| Crystal | Symmetry | Functional | Result |
|---|---|---|---|
| MgHfSb | I4/mmm, #139 | r2SCAN | atomic volume 23.0 A^3/atom |
| KLaCuTe4 | P4/nmm | HSE06 | computed bandgap energy 0.00 eV |